Computed values

rev-vdW-DF2 predicts that the band of the bend of CH bonded to two C and Hf (the 2nd highest in wavenumber of 5 such; 2 modes per cell) at the reacting site after the step O-Hf(C5H5)2Cl* + H2O → O-Hf(C5H5)2(OH)* + HCl (earlier: HfCp2Cl2 binds at O-H and loses Cl as HCl) on low-cristobalite SiO2(101) (single-silanol coverage: 4.9 nm⁻²) (supercell cross-section 1.6 nm²) (remark: such values missed their lab check in r2SCAN+rVV10; the product may have lower forms) has an intensity-weighted ⟨ν̃_harm⟩ of 1253 cm^-1.